We ran B3LYP-D4/C-PCM with no outer waters on [AsO2(OH)2]⁻(aq) (tetrahedral configuration, multiplicity 1) and found that its largest harmonic vibrational wave number ν̃ is 3749 1/cm.

When the gas-phase reaction SiH3(OSiH3) → SiH2 + SiH3(OH) is calculated with PBE0-D3(BJ), the modulus of the imaginary harmonic frequency of the transition structure is 1530 1/cm, the interatomic distance between silicon and hydrogen in the transition state, for the bond that breaks is 1.641 angstrom, the interatomic distance between silicon and oxygen in the transition state, for the bond that breaks is 1.892 angstrom and the d(O-H) of the forming bond in the transition state is 1.224 angstrom.

We ran harmonic transition-state theory on RPBE//rev-vdW-DF2 on the reaction Ru(Me-amd)2(CO)2* → Ru(Me-amd)2(CO)* + CO* on Ru(0001) precovered with 12.6 Si per nm² (1.59 nm² cell, Me-amd: N,N'-dimethylacetamidinate) (remark: the layer has a lower arrangement that the search missed; the surface itself rearranges; the layer rearranges into a lower form than its reference; the search may have missed a lower arrangement of the layer; DFT didn't follow the whole path; may be too fast, as any rise to the separated fragments isn't counted) and found that its log10 of the reactive sticking coefficient at 300 °C is -27.9.

When the band of the scissor of NH2 bonded to Si (one mode per cell) at the reacting site before the step N-HfCl3* + NH3 → N-HfCl2(NH2)* + HCl (earlier: HfCl4 binds at N-H and loses Cl as HCl) on (0001)-oriented β-Si3N4 with 6.0 NH2 and 6.0 NH surface species per nm² (cell area 1.5 nm²) is calculated with r2SCAN+rVV10 (remark: such values missed their lab check in r2SCAN+rVV10), the harmonic frequency is 1555 1/cm and the ω_harm (D in place of H) is 1171 1/cm.

We ran r2SCAN on the (N_O + V_Al) complex in α-Al2O3 (#167) (charge +4, C1 symmetry, local vibrational mode: the highest of 3, mainly a stretch of O-N) and found that its proportion of the vibrational mode's kinetic energy localised on the nitrogen of the defect is 0.63, its fractional contribution to the kinetic energy of the mode from one oxygen atom located 1.20 Å from the defect nitrogen is 0.35 and its inclination to the c axis of the motion of the nitrogen atom in the defect is 69 °.

When the reaction HF(g) → HF(surface, split or whole) on clean (100) surface of MgO following HF adsorption to a coverage of 5.7 molecules/nm² (1.41 nm² surface cell) is calculated with RPBE//r2SCAN+rVV10 (remark: not checked against measurements; a rebuilt layer, which a real surface needn't reach), the cumulative average reaction energy up to this coverage, starting from zero is -1.44 eV and the mean differential reaction energy over the coverage step from 2.8 per nm² to this coverage is -1.80 eV.

When an Ta atom dissolved interstitially in amorphous W2N (seeded in the largest open-volume sites and relaxed, site-averaged) is calculated with r2SCAN (remark: a learned potential made the glass), the net Bader charge on Ta at the saddle point of the lowest-barrier jump is 1.85 e, the Bader volume of Ta at the saddle point of the lowest-barrier hop is 12.4 Å³, the magnetic moment on Ta at the transition state for the lowest-energy-barrier hop is 0.0 Bohr magnetons and the closest-atom distance from Ta at the transition state of the lowest-barrier diffusion hop is 2.00 angstrom.

We ran ωB97M-V//ωB97X-D3(BJ) on rearranged HfH2F2⁺ → HfH2F⁺ + F (gas phase) (remark: not checked against measurements) and found that its dissociation energy at 0 K is 5.26 eV.

When tetrakis(dimethylamido)hafnium adsorbed on a full inhibitor layer of bis(dimethylamino)dimethylsilane (bound by SiMe2(NMe2)2 → SiC4H12N* + C2H6N*; 1.3 per nm²), less one molecule per cell, on bare tungsten(110) (1.48 nm² supercell) is calculated with rev-vdW-DF2//r2SCAN+rVV10 (remark: not checked against measurements), the adsorption energy of the intact molecule, negative when bound is -1.96 eV.

When a single Ta dopant replacing a host atom 4.6 Å under the Nb(110) surface is calculated with BEEF-vdW on rescaled rev-vdW-DF2 geometries (remark: the same calculation in rev-vdW-DF2 missed its lab check on pure metals), the formation energy of substitutional Ta on the Nb site (referenced to the elemental solids) is -0.02 eV.

When a single V self-diffusion hop by the vacancy mechanism in Al3 V1 (#139) (tetragonal D0_22 cell, hop length 3.75 Å, hop vector (-1, 0, 0) in units of the lattice vectors a, b, c) is calculated with r2SCAN + a wind-force scattering model (remark: this method missed its lab check; the scattering model may not suit this case; may be far off, as the crystal has few carriers; rough, as the atom's moment jumps along the path; the functionals differ widely; not relaxed in its magnetic state; its sign is often wrong in transition metals), the electron-wind coefficient K = Z*_wind ρ for current along the jump (negative for a push along the electron flow) is -252 micro-ohm cm.

We ran rev-vdW-DF2 on H2 adsorbed on Mo(110) with a precoverage of 2.7 CH2CHCH2 nm⁻² (surface cell area 1.12 nm²) and found that its d_min(H–Mo), adsorbate H to surface Mo is 1.89 angstrom and its adsorbate H–H bond length is 0.89 angstrom.